Computed values

[scalar-relativistic Hartree-Fock] pair of neutral Ta and Ir atoms in vacuum, lowest electronic state found, relative to the separate atoms (remark: not checked against measurements; lacks spin-orbit coupling, which matters here): V(r = 1.1 Å) = 169.1 eV, V(r = 1.2 Å) = 102.7 eV, V(r = 1.3 Å) = 62.47 eV, V(r = 1.4 Å) = 37.49 eV, V(r = 1.5 Å) = 22.01 eV, V(r = 1.6 Å) = 12.57 eV
[harmonic transition-state theory on RPBE//rev-vdW-DF2] the reaction AlH3(N(CH3)3)* → AlH2(N(CH3)3)* + H* on Al-terminated θ-CuAl2(001) precovered with 15.7 Al per nm², 1.46 nm² cell (remark: may be too fast, as any rise to the separated fragments isn't counted): log10(k_f/s⁻¹) at 200 °C = 10.3, log10(k_f/s⁻¹) at 300 °C = 10.8, log10(k_f/s⁻¹) at 400 °C = 11.1, common logarithm of the reaction probability per molecule striking the surface from the gas at 300 °C = -3.1